First-principles data

When an O atom (bonded to 1 In and 2 Ga; to 2 Ga without the defect; 3.53 Å from the defect) at an O vacancy (charge +2; the missing O was bonded to 1 In and 2 Ga; nearest metals Ga at 2.5 Å, In at 2.7 Å, In at 3.4 Å, Ga at 3.6 Å and Ga at 3.7 Å) in In-Ga-O in the amorphous phase (In:Ga at. ratio 1:5) is calculated with LAK on r²SCAN geometries (remark: such values missed their lab check; a learned potential made the glass; includes a lasting rearrangement of the glass), the quadrupole coupling C_Q of ¹⁷O is 4.64 MHz.

We ran HSE06 on r²SCAN geometries on C interstitial at the 30° Shockley partial dislocation in Ge (space group Fd-3m) (Burgers vector 1/6⟨112⟩, line along ⟨110⟩, glide plane (111), core structure: glide set, with its core atoms paired along the line, one defect per 16.1 Å of line) (remark: not checked against measurements; an electronic state is unsure) and found that its most stable charge state (at the core, Fermi level at mid-gap) is -1 e, its most stable charge state (in the bulk, Fermi level at mid-gap) is 0.00 e, its transition level above the bulk valence band (0/-1, at the core) is 0.33 eV, its transition level above the bulk valence band (+1/0, in the bulk) is 0.32 eV and its transition level above the bulk valence band (0/-1, in the bulk) is 0.70 eV.

When interstitial H near the a-ZrO2/a-Al2O3 interface (on the a-Al2O3 side, 0.3 Å from interface 2, bonds: 1 O at charge +1, 2 Zr at charge -1) is calculated with DFT (r2SCAN) (remark: one site in one model; its depth differs with its charge; the same calculation in HSE06 missed its lab check), the transition level above valence band of amorphous ZrO2 (+1/-1) is 2.83 eV.

We ran r²SCAN+rVV10 on a cluster of 5 palladium atoms on a bare (10-10)-oriented wurtzite ZnO substrate (most stable cluster geometry obtained, surface reaction not included) (remark: this method missed its lab check) and found that its binding energy per atom against isolated adatoms (positive if bound) is 0.90 eV, its energy to detach one atom as an isolated adatom is 1.26 eV, its binding energy per atom against free atoms (positive if bound) is 3.12 eV and its energy to split into adsorbed clusters of 3 and 2 atoms is 1.80 eV.

When interstitial O near the interface of amorphous Al2O3 on monolayer MoS2 (0.2 Å into the monolayer MoS2 from interface 1, bonded to 1 S at charge 0, bonded to 1 Al + 1 S at charge -2, Fermi level at the VBM of monolayer MoS2, against O2 molecules) is calculated with r²SCAN+rVV10 (remark: one site in one model; includes a wider rearrangement of the stack; not converged with the cell's size; not checked against measurements), the formation energy (charge 0) is -0.64 eV, the formation energy (charge -1) is 1.22 eV and the formation energy (charge -2) is 3.06 eV.

When a shorted capacitor of wurtzite AlN (0001) between W(110) electrodes (8 cation planes thick, bcc W strained to fit the film, abrupt single-domain model, polarized from bottom to top, with one N vacancy in the outermost layer at the bottom interface, one per 42 Å², neutral cell, planes counted from the interface that the polarization points away from) is calculated with r²SCAN+rVV10 (remark: not checked against measurements), the defect-induced band shift relative to the Fermi level in cation plane 1 is -0.16 eV, the defect-induced band shift relative to the Fermi level in cation plane 2 is -0.10 eV, the defect-induced band shift relative to the Fermi level in cation plane 3 is -0.07 eV, the defect-induced band shift relative to the Fermi level in cation plane 4 is -0.06 eV, the defect-induced band shift relative to the Fermi level in cation plane 5 is -0.04 eV and the defect-induced band shift relative to the Fermi level in cation plane 6 is -0.02 eV.

When a C atom (bonded to 3 H and Si; C-Si 1.85 Å) of intact adsorbed SiMe2(NMe2)2 on amorphous Al2O3 surface at a coverage of 7.2 F atoms per nm² (coverage = 0.90/nm2) is calculated with PBEsol ΔSCF on r²SCAN+rVV10 geometries (remark: not checked against measurements; one small patch, and a learned potential made the glass; the surface is metastable, as it has a lower form), the core-level C 1s binding-energy shift (relative to C bonded to 3 H and Si in gaseous SiMe2(NMe2)2) is 1.54 eV.

We ran HSE06-D3(BJ)//r²SCAN+rVV10 on the reaction Ga(OH)* + F* + H2O(g) → Ga(OH)2* + HF(g) at a top Ga atom (originally bonded to 5 F) on GaF3(01-12) at its fivefold site (cell area 2.01 nm²) (remark: not checked against measurements) and found that its reaction energy of the ligand's uptake is -0.07 eV.

We ran DD-PBE0 on HSE06 geometries on the (Ba_Hf–S_O) defect complex in monoclinic HfO2 (space group P21/c) (-1 charge state, spin-1/2, at the O site with 3 Hf neighbors at an average distance of 2.08 Å, near-C1 symmetry) (remark: this charge is never the stable one) and found that its net spin on all the Ba atoms is 0.03 electrons, its net spin on all the Hf atoms is 0.00 electrons, its net spin on all the O atoms is 0.41 electrons and its net spin on all the S atoms is 0.56 electrons.

We ran r²SCAN+rVV10//rev-vdW-DF2 on the dissociation of adsorbed MoO2I2 into adsorbed MoOI2 and O on B-precovered Mo(321) (16.2 B atoms per nm²) (A = 1.11 nm²) (remark: the same calculation in rev-vdW-DF2 missed its lab check on clean surfaces' barriers; the saddle has no imaginary mode on a rigid slab; the surface itself rearranges; the search may have missed a lower arrangement of the layer) and found that its energy of the transition state relative to the gas-phase reactant is -2.85 eV and its energy of the transition state less that on the clean surface, both relative to the gas is 4.78 eV.

We ran HSE06 on r²SCAN geometries on an extra tin atom in amorphous hydrogenated silicon carbide (a-SiC:H) with H content of 42% (in charge state +1, E_F = (E_VBM + E_CBM)/2, averaged over the most favourable site per cell) (remark: not checked against measurements; the glass is a bond-switching model) and found that its solution energy (against a free Sn atom) is 0.17 eV.

When the band of the antisymmetric C-H stretch of CH3 bonded to Si (6 modes per cell) at the reacting site after the step O-H* + SiMe3(NMe2) → O-SiMe3* + HNMe2 on Si0.5Ge0.5(100), dimers OH-terminated on Si and H-terminated on Ge, alternating sides along the row (simulation cell of 1.2 nm²) is calculated with r²SCAN+rVV10 (remark: not checked against measurements; one random arrangement of the alloy; the product may have lower forms), the infrared intensity (per cell, field normal to the surface) is 11 km/mol.